Simulation summary

Q: What does r2SCAN give for the (011) surface of SrCaMgP2 (Cmc21)?
A: The E_surf is 0.88 J/m2.

Task: estimate the r2SCAN result for the (111) surface of CaIrGa3 (Pm-3m).
Answer: E_surf 1.17 J/m2

Task: estimate the r2SCAN+rVV10 result for the (001) surface of Sc3MgIn (I4mm).
Answer: E_surf 1.18 J/m2

Task: estimate the r2SCAN+rVV10 result for a (1 1 8)-oriented ordered Mg0.2Hg0.8O surface (I-4m2) (remark: perhaps lowered by a distortion).
Answer: E_surf 0.57 J/m2

Task: estimate the r2SCAN result for the (001) surface of PtBe8Ge7As16 (I-4).
Answer: E_surf 1.08 J/m2

Q: What does r2SCAN+rVV10 give for the (310) surface of BaTaO3 (Pm-3m)?
A: The E_surf is 1.49 J/m2.

Task: estimate the r2SCAN result for a (1 2 0)-oriented NaLi2AsO4 surface (Pmn2_1).
Answer: E_surf 0.52 J/m2

Q: What does r2SCAN give for the (110) surface of A15 V3As (Pm-3n)?
A: The E_surf is 2.34 J/m2.

Task: estimate the r2SCAN result for the (21-31) surface of CaNi2Zn3 (P6/mmm) (no spin).
Answer: E_surf 1.34 J/m2

Q: What does r2SCAN give for a (1 0 2)-oriented LuAgSb2 surface (P4/nmm)?
A: The E_surf is 0.67 J/m2.

Task: estimate the r2SCAN+rVV10 result for the (010) surface of Na2GeSe3 (P21/c).
Answer: E_surf 0.30 J/m2

Q: What does r2SCAN+rVV10 give for a (3 1 0)-oriented Ca4As2S surface (Fd-3m)?
A: The E_surf is 0.76 J/m2.

Q: What does r2SCAN give for a (5 1 -1)-oriented Fe8Co2Ga surface (C2/m)?
A: The E_surf is 2.36 J/m2.

Task: estimate the r2SCAN+rVV10 result for a (1 1 -1)-oriented CsAsSe2 surface (P2_1/c).
Answer: E_surf 0.29 J/m2

Q: What does r2SCAN give for the (010) surface of ZrPd (Cmcm)?
A: The E_surf is 1.62 J/m2.

Q: What does r2SCAN give for a (1 0 0)-oriented Na2PtH2F8 surface (C2/m)?
A: The E_surf is 0.22 J/m2.